r²SCAN+rVV10 run on SnO on Mo0.5W0.5Se2 finished: adhesion energy = 13.3 meV/Å^2, interface spacing = 3.82 angstrom, interfacial dipole shift = -0.0784 eV
r²SCAN+rVV10 with HSE06 band edges run on rhombohedral PdCoO2(0001) on post-perovskite CaPtO3(110) (remark: this method failed a lab check: a barrier's change between two metals on one substrate) finished: n-type barrier height = 2.16 eV, p-type barrier height = 0.952 eV
r²SCAN+rVV10 run on bcc Na(110) grown on tetragonal GeO2(110) (remark: this method failed a lab check: work of separation) finished: work per unit area to separate the interface into two free surfaces = 1.72 J/m²
r²SCAN+rVV10 with HSE06 band edges run on Pt3Sn(111)/Ta2O5(100) interface finished: n-type barrier height = 1.09 eV
r²SCAN+rVV10 with HSE06 band edges run on Ti(0001) on LaScO3(100) (orthorhombic perovskite structure) finished: n-type barrier height = 1.15 eV
r²SCAN+rVV10 with HSE06 band edges run on cubic GaAs(100) covered by tetragonal Ba2ZrO4(001), coincidence cell 2 finished: valence band discontinuity ΔE_v (positive if higher in Ba2ZrO4) = -2.92 eV, conduction band discontinuity ΔE_c (positive if higher in Ba2ZrO4) = 0.385 eV
r²SCAN+rVV10 with HSE06 band edges run on cubic SrO(100) covered by orthorhombic LaOS(110) finished: valence band discontinuity ΔE_v (positive if higher in LaOS) = 1.48 eV, conduction band discontinuity ΔE_c (positive if higher in LaOS) = -0.784 eV
dielectric-dependent PBE0 run on a-Hf0.8Si0.2O2/GaN (remark: a learned potential made the glass) finished: theoretical insulator band gap = 6.60 eV
r²SCAN+rVV10 run on LaOCl/ZrSe3 vdW heterojunction finished: adhesion energy = 12.7 meV/Å^2, interface spacing = 3.43 angstrom, interfacial dipole shift = -0.0256 eV
a dielectric-dependent hybrid + spin-orbit coupling run on AgSbO3/Ba0.5Sr0.5TiO3, pseudomorphic on Sr0.5Pb0.5TiO3(001) finished: valence band discontinuity ΔE_v (positive if higher in AgSbO3) = 0.368 eV, theoretical band gap E_g of AgSbO3 = 0.939 eV, theoretical band gap E_g of Ba0.5Sr0.5TiO3 = 3.29 eV
r²SCAN+rVV10 with HSE06 band edges run on F-43m ZnTe(110) on Fm-3m Na2Se(111), fit 3 finished: valence band discontinuity ΔE_v (positive if higher in ZnTe) = -0.558 eV, conduction band discontinuity ΔE_c (positive if higher in ZnTe) = -1.47 eV
r²SCAN+rVV10 run on SnSe(010) (Cmcm) grown on monoclinic Ag2SiS3(001) finished: work per unit area to separate the interface into two free surfaces = 0.444 J/m², shortest distance across the interface = 2.84 angstrom, interface dipole (ID) = -0.448 eV
r²SCAN+rVV10 with HSE06 band edges run on rock-salt MgO(100) covered by trigonal Ge2Sb2Te5(0001) finished: valence band discontinuity ΔE_v (positive if higher in Ge2Sb2Te5) = 1.71 eV, conduction band discontinuity ΔE_c (positive if higher in Ge2Sb2Te5) = -4.65 eV
r²SCAN with HSE06 band edges run on Cd/BeTe(110) metal-semiconductor junction (remark: this method failed a lab check: a barrier's change between two contacts on one III–V crystal; this method failed a lab check: a barrier's change between two nitrides or other such compounds on Si or Ge) finished: n-type barrier height = 1.92 eV, p-type barrier height = 0.486 eV
r²SCAN+rVV10 run on Fddd TiGe2(010) on P63/mmc Zr(0001) finished: work per unit area to separate the interface into two free surfaces = 3.24 J/m², shortest distance across the interface = 2.65 angstrom, contact potential V_c = 0.342 eV
r²SCAN+rVV10 run on PbFCl-type LaSF(001) grown on orthorhombic Ta3N5(001) finished: work per unit area to separate the interface into two free surfaces = 0.729 J/m², shortest distance across the interface = 2.60 angstrom, interface dipole (ID) = 0.278 eV